Simulation summary

formula & symmetry & system & method & remark & equilibrium activation energy for diffusion by the vacancy mechanism, relative to its most stable site [eV] \\
\hline
Hf & #194 & Mg solute & DFT (r2SCAN) & this method missed its lab check on differences between solutes & 3.50 \\